At the r²SCAN level, Fe5Ga3 (010) (Cmmm) (top layer half a layer of Ga, then 2 Fe and, on the other side, top layer half a layer of Ga, then Fe3Ga) shows an average surface formation energy of 1.80 J m-2 and a mean tensile surface stress averaged over in-plane directions of 1.8 N/m. According to r²SCAN, Ba3FeIr2O9 (10-11) (P6_3/mmc) (top layer Fe, then Ba2O6 and, on the other side, top layer BaO, then BaO) has an average surface formation energy of 1.00 J m-2 and a mean tensile surface stress averaged over in-plane directions of 0.6 N/m. At the r²SCAN level, K2Na(NH2)3 (100) (P4_2/m) (top layer 2 H, then 2 H, 2 N, 2 H, NaN (out of NaNH2) and 4 K and, on the other side, top layer Na, then 2 H (out of NaNH2), 2 H, 3 N, 2 H and 4 K) shows an average surface formation energy of 0.28 J m-2, an occupied surface-state energy referenced to the valence band top of 0.63 eV and a mean tensile surface stress averaged over in-plane directions of 0.0 N/m. At the r²SCAN level, the (001) surface of Ru4Al13 (C2/m) (ending in half a plane of Al over Al and, on the other side, ending in half a plane of Al over 4 Al) shows an average surface formation energy of 1.72 J m-2 and a mean tensile surface stress averaged over in-plane directions of 2.2 N/m. According to r²SCAN, the (001) surface of Ca2In9Ga (P4/mmm) (ending in Ca over In and, on the other side, ending in 2 In over InGa) has an average surface formation energy of 0.48 J m-2 and a mean tensile surface stress averaged over in-plane directions of 0.8 N/m. According to r²SCAN, the (100) surface of BaSr3Ti4O12 (I4mm) (ending in Ti4O8 over BaSr3O4 and, on the other side, ending in BaSr3O4 over Ti4O8) has an average surface formation energy of 1.20 J m-2, an occupied surface-state energy referenced to the valence band top of 0.93 eV and a mean tensile surface stress averaged over in-plane directions of 2.0 N/m. According to r²SCAN, Sr2ZrTaO6 (11-1) (C2/m) (top layer Sr2O2, then O and, on the other side, top layer O, then ZrTaO2) has an average surface formation energy of 1.24 J m-2 and a mean tensile surface stress averaged over in-plane directions of 1.3 N/m. At the r²SCAN level, the (001) surface of ErCoGa5 (P4/mmm) (ending in 2 Ga over Co and, on the other side, ending in ErGa over 2 Ga) shows an average surface formation energy of 1.20 J m-2 and a mean tensile surface stress averaged over in-plane directions of 1.9 N/m. According to r²SCAN, the (0001) surface of Zr9Mo4B (P63/mmc) (ending in Mo over 3 Zr and, on the other side, ending in 3 Zr over Zr3Mo3B) has an average surface formation energy of 2.30 J m-2 and a mean tensile surface stress averaged over in-plane directions of 2.4 N/m. According to r²SCAN, PrMn4Al8 (100) (I4/mmm) (top layer PrAl4, then Al and, on the other side, top layer Al, then Al and 4 Mn) has an average surface formation energy of 1.45 J m-2 and a mean tensile surface stress averaged over in-plane directions of 0.4 N/m. According to r²SCAN, the (110) surface of EuTl3 (Pm-3m) (ending in 2 Tl over EuTl and, on the other side, ending in EuTl over 2 Tl) has an average surface formation energy of 0.65 J m-2 and a mean tensile surface stress averaged over in-plane directions of 0.4 N/m. According to r2SCAN+rVV10, Ag2Al2Te3S (001) (C2) (top layer Te, then Al and, on the other side, top layer Ag, then Te) has an average surface formation energy of 0.48 J m-2 and a mean tensile surface stress averaged over in-plane directions of 0.2 N/m. According to r²SCAN, LaMnCuGe2 (001) (I-4m2) (top layer half a layer of La, then Ge) has an average surface formation energy of 1.24 J m-2 and a mean tensile surface stress averaged over in-plane directions of 0.5 N/m. At the r²SCAN level, La6N3SeS2 (001) (C2/m) (top layer Se, then La and, on the other side, top layer La, then N, La and S) shows an average surface formation energy of 1.19 J m-2 and a mean tensile surface stress averaged over in-plane directions of 0.7 N/m. According to r²SCAN, Sc2AuZn (001) (P4/mmm) (top layer AuZn, then 2 Sc and, on the other side, top layer 2 Sc, then AuZn) has an average surface formation energy of 1.67 J m-2 and a mean tensile surface stress averaged over in-plane directions of 1.3 N/m. At the r²SCAN level, the (010) surface of La5Si2BO13 (Pm) (ending in half a plane of La over 2 O) shows an average surface formation energy of 0.91 J m-2 and a mean tensile surface stress averaged over in-plane directions of 0.7 N/m. At the r²SCAN level, the (011) surface of Sc5Pd4Si6 (Immm) (ending in Pd over Si and, on the other side, ending in ScSi over Sc) shows an average surface formation energy of 1.56 J m-2 and a mean tensile surface stress averaged over in-plane directions of 0.9 N/m. According to r2SCAN+rVV10, the (001) surface of CuInGeSe4 (I-4) (ending in Ge over 2 Se and, on the other side, ending in 2 Se over CuIn) has an average surface formation energy of 0.62 J m-2 and a mean tensile surface stress averaged over in-plane directions of 0.8 N/m. According to r²SCAN, CaIn (111) (Pm-3m) (top layer In, then Ca and, on the other side, top layer Ca, then In) has an average surface formation energy of 0.85 J m-2 and a mean tensile surface stress averaged over in-plane directions of 0.7 N/m. According to r²SCAN, SmRhIn (11-21) (P-62m) (top layer 2 Rh, then 2 Sm and, on the other side, top layer RhIn, then Sm) has an average surface formation energy of 1.12 J m-2 and a mean tensile surface stress averaged over in-plane directions of 1.2 N/m. At the r2SCAN+rVV10 level, ordered InSb0.5P0.5 (001) (P-4m2) (top layer Sb, then In and, on the other side, top layer In, then P) shows an average surface formation energy of 0.88 J m-2 and a mean tensile surface stress averaged over in-plane directions of 1.0 N/m. At the r²SCAN level, B2 PdCu (100) (Pm-3m) (top layer Pd, then Cu and, on the other side, top layer Cu, then Pd) shows an average surface formation energy of 1.90 J m-2 and a mean tensile surface stress averaged over in-plane directions of 1.9 N/m. At the r²SCAN level, Ba6O5F (001) (C2/m) (top layer half a layer of Ba, then 3 O and, on the other side, top layer half a layer of Ba, then O2F) shows an average surface formation energy of 0.61 J m-2 and a mean tensile surface stress averaged over in-plane directions of -0.1 N/m. According to r²SCAN, Ba4HfO6 (01-12) (R-3c) (top layer half a layer of Ba, then O) has an average surface formation energy of 0.82 J m-2 and a mean tensile surface stress averaged over in-plane directions of 0.8 N/m. According to r2SCAN+rVV10, the (021) surface of CuTiSn2S5 (Cmc21) (ending in S over Sn and, on the other side, ending in S over S and S) has an average surface formation energy of 0.42 J m-2 and a mean tensile surface stress averaged over in-plane directions of 0.9 N/m. According to r2SCAN+rVV10, C12H24MgO2 (001) (P-1) (top layer H2C, then 3 H and, on the other side, top layer H, then H, H2C, 3 H, C, H, H2C, H, C, H2C, C, O, MgO, HC, H2C2 and 2 H) has an average surface formation energy of 0.21 J m-2 and a mean tensile surface stress averaged over in-plane directions of 0.0 N/m. At the r²SCAN level, the (111) surface of Ru2CrGe (Fm-3m) (ending in Ge over Ru and, on the other side, ending in Ru over Cr) shows an average surface formation energy of 2.93 J m-2 and a mean tensile surface stress averaged over in-plane directions of 1.8 N/m. At the r²SCAN level, Dy2MgGe2 (110) (P4/mbm) (top layer 2 Mg, then Dy and, on the other side, top layer Dy, then Ge) shows an average surface formation energy of 1.49 J m-2 and a mean tensile surface stress averaged over in-plane directions of 0.9 N/m. According to r²SCAN, NiPt2Ag (0001) (R-3m) (top layer Ag, then Pt and, on the other side, top layer Pt, then Ni) has an average surface formation energy of 1.07 J m-2 and a mean tensile surface stress averaged over in-plane directions of 2.1 N/m. According to r²SCAN, YAgSn (10-12) (P6_3mc) (top layer Ag, then Sn and 2 Y and, on the other side, top layer Sn, then Ag and 2 Y) has an average surface formation energy of 1.12 J m-2 and a mean tensile surface stress averaged over in-plane directions of 0.9 N/m. According to r²SCAN, Ni2In-type Cu2In (21-30) (top layer CuIn, then CuIn and, on the other side, top layer 2 Cu, then CuIn) has an average surface formation energy of 0.85 J m-2 and a mean tensile surface stress averaged over in-plane directions of 2.1 N/m. According to r²SCAN, Ce2CrN3 (011) (Immm) (top layer half a layer of N, then Cr and, on the other side, top layer half a layer of N, then Ce) has an average surface formation energy of 1.86 J m-2 and a mean tensile surface stress averaged over in-plane directions of -0.8 N/m.